monoclinic Ag1 Au1 Ni2 Sn4 (C2/m, no. 12) by DFT-LDA → electronic DOS in a window of about ±0.2 eV centered on the Fermi energy 0.457 states/eV per atom
rhombohedral ordered Ta1.5Nb1.5Pt (R32, no. 155), (10-10) facet, 8.4 Å thick film by HSE03 → calculated VBM–CBM gap 0.0 eV
tetragonal Co1 Mo6 Pt1 (P4/mmm, no. 123), neutral molybdenum antisite on the cobalt site (Mo_Co), supercell of 32 atoms by GGA-PBEsol → electronic DOS in a window of about ±0.4 eV centered on the Fermi energy 0.994 states/eV per atom, spin polarization around the Fermi energy -3.60 %, total magnetic moment per cell 1.494 Bohr magnetons, highest spin moment of any atom 0.452 Bohr magnetons
orthorhombic O2 V1 (Cmcm, no. 63), (110) facet, 14.0 Å thick film by HSEsol (remark: doubtful: this k-mesh is coarse for a metal) → electron affinity χ 3.6 eV